Computed values

[r2SCAN+rVV10] (0001) surface of β-Si3N4 covered with NH2 (6.0 nm⁻²) and NH (6.0 nm⁻²), reaction B-N-H* + AlCl3 → B-N-AlCl2* + HCl (next cycle's ligand exchange; following N-H* + BCl3 → N-BCl2* + HCl and then N-BCl2* + NH3 → N-BCl(NH2)* + HCl and then N-BCl(NH2)* + NH3 → N-B(NH2)2* + HCl; the grafted B is bonded to one NH of the surface), periodic cell with a 1.50 nm² cross section: TS bond length of the new Al-N bond = 1.86 Å, saddle-point distance R(N···H) of the bond broken in the reaction = 1.26 Å, saddle-point distance R(Al···Cl) of the bond broken in the reaction = 3.51 Å